Calculated properties

| Crystal | Symmetry | experimental value | Method | Formation energy per atom [eV/atom] |
|---|---|---|---|---|
| SnAs | R3m | - | r²SCAN+rVV10 | -0.06 |
| SbB3N3 | P-3 | - | r²SCAN+rVV10 | -1.18 |
| Ba3BiAu3F3 | R-3m | - | optB86b-vdW | -2.00 |
| Ni3GaTe2 | R3m | - | r²SCAN+rVV10 | -0.30 |
| LiMgZr4N6 | Pmmm | - | r2SCAN meta-GGA | -1.72 |
| Sb4O4BrF3 | P21/m | - | r²SCAN+rVV10 | -1.73 |
| VW6O12 | R3 | - | r2SCAN meta-GGA | -2.06 |
| VO(AsO4) | P4/n | - | r²SCAN+rVV10 | -1.90 |
| C11b MoGe2 | - | - | DFT (PBEsol) | -0.24 |
| BaSrCrWO6 | F-43m | - | r2SCAN meta-GGA | -2.79 |
| CaV4O11 | C2/m | - | r2SCAN meta-GGA | -2.64 |
| La2SiO | P4/nmm | - | r2SCAN meta-GGA | -1.90 |
| Na4Al2TaNbO10 | P21 | - | r2SCAN meta-GGA | -2.79 |
| AsP3 | R3 | - | HSE06 hybrid DFT | 0.07 |
| Al2O3 | C2/m | Al2O3 (rhombohedral, R-3c): formation enthalpy -1675.7 kJ/mol (298 K) | r2SCAN meta-GGA | -3.23 |
| cubic perovskite PbHfO3 | - | - | r²SCANh | -2.72 |
| MgSnBi2 | I-42d | - | r2SCAN meta-GGA | -0.06 |
| chalcopyrite MgSiP2 | - | - | HSE06 hybrid DFT | -0.50 |
| Zr4O5N2 | C2/c | - | r2SCAN meta-GGA | -3.08 |
| CsGaSb4 | Pnma | - | r2SCAN meta-GGA | -0.35 |
| Cu6Zn2Al | Immm | - | r2SCAN meta-GGA | -0.12 |
| AcTe3 | Cmcm | - | r²SCAN+rVV10 | -1.25 |
| ZnInNS | Pmn21 | - | r²SCAN+rVV10 | -0.53 |
| NiAs-type MgTe | P63/mmc | MgTe (wurtzite (B4), P63mc): formation enthalpy -208 kJ/mol, or -1.08 eV/atom (298 K) | r²SCAN+rVV10 | -1.01 |